1. NiCu2Al5 (Pmm2): GGA-PBEsol volume 13.7 Å³ per atom
2. CrCoAs (P4/nmm, No. 129), +3% biaxial strain in the (001) plane: PET-OMat-S (machine-learned potential) energy relative to the unstrained cell 8.923 meV/atom, mean in-plane stress, positive in tension 4.366 GPa